{"formula": "RuY₂Ca", "sg": "P4/mmm", "case": "(110) slab, film 12.0 angstroms in thickness", "xc": "HISS", "remark": "doubtful: it includes the strain energy of another functional's geometry", "γ_surf [J/m2]": 1.07}
{"formula": "CuNiIrBa", "sg": "R3m", "xc": "MACE-MPA-0 (machine-learned potential)", "C44 [GPa]": 11.87, "ν_H": 0.324}
{"formula": "Al₂Ca₂Se₅", "sg": "P-3m1", "case": "V(Ca)⁰, 36-atom simulation cell", "xc": "r2SCAN+D3(BJ)", "theoretical widest gap in the density of states around E_F [eV]": 1.204, "theoretical energy gap between occupied and unoccupied states [eV]": 0.000}
{"formula": "TlScGeCl₆", "case": "(11-20) film, approximately 10 Å thick, indexed in the ordered unit cell, with I on the outermost Cl sites", "xc": "N12-SX", "theoretical band gap [eV]": 3.97}
{"formula": "Sc3Co2Pd", "sg": "P4/mmm", "case": "Al substituting for Co, 1 in 8", "xc": "DFT-PBEsol", "density of states within about 0.4 eV of the Fermi energy [states/eV per atom]": 0.590, "spin polarization ratio near the Fermi energy [%]": 4.92, "maximum local spin moment [μB]": 0.643}
{"formula": "AgErTe₂", "sg": "P-42₁m", "case": "(001) slab, film 9.4 angstroms in thickness", "xc": "PBEsol+U", "magnetization M [μB/atom]": 0.73}
{"formula": "Mo₂W₃Nb", "sg": "Imma", "xc": "HISS", "theoretical band gap [eV]": 0.00}
{"formula": "Cu₂AgSrSb₂", "sg": "P-3m1", "case": "(10-10) slab, film 15.2 angstroms in thickness", "xc": "WC", "remark": "doubtful: it includes the strain energy of another functional's geometry", "γ_surf [J/m2]": 1.00}